DFT results

r²SCAN gives Hf5FeSb3 (P-62m) a nearest neighbours (Fe–Fe) of 2.48 Å, a nearest neighbours (Hf–Fe) of 2.64 Å, a nearest neighbours (Hf–Hf) of 2.83 Å and a nearest neighbours (Hf–Sb) of 2.89 Å.
r2SCAN+rVV10 gives Tl3Ce2MnS6 (C2/m) a nearest neighbours (Mn–S) of 2.65 Å, a nearest neighbours (Ce–S) of 2.77 Å and a nearest neighbours (Tl–S) of 3.18 Å.
r²SCAN gives ScRh4PdGa2 (P4/mmm) a nearest neighbours (Rh–Ga) of 2.64 Å, a nearest neighbours (Rh–Pd) of 2.64 Å and a nearest neighbours (Sc–Rh) of 2.67 Å.
r2SCAN+U+rVV10 predicts that Cs3TiCl6 (cesium hexachlorotitanate(III)) (C2/c) has a nearest neighbours (Ti–Cl) of 2.40 Å and a nearest neighbours (Cs–Cl) of 3.33 Å.
r2SCAN+rVV10 predicts that CdSn2O2IBr (Cm) has a nearest neighbours (Sn–O) of 2.13 Å, a nearest neighbours (Cd–O) of 2.28 Å, a nearest neighbours (Cd–Br) of 2.76 Å and a nearest neighbours (Cd–I) of 2.96 Å.
r²SCAN gives PbMgHgF6 (P-31c) a nearest neighbours (Mg–F) of 1.99 Å, a nearest neighbours (Hg–F) of 2.31 Å and a nearest neighbours (Pb–F) of 2.47 Å.
r²SCAN predicts that Y4CoCu3 (Pmm2) has a nearest neighbours (Cu–Cu) of 2.62 Å, a nearest neighbours (Co–Cu) of 2.66 Å, a nearest neighbours (Y–Co) of 2.83 Å and a nearest neighbours (Y–Cu) of 2.84 Å.
r²SCAN gives Cr2Pd8As (Immm) a nearest neighbours (Pd–As) of 2.37 Å, a nearest neighbours (Pd–Pd) of 2.69 Å and a nearest neighbours (Cr–Pd) of 2.70 Å.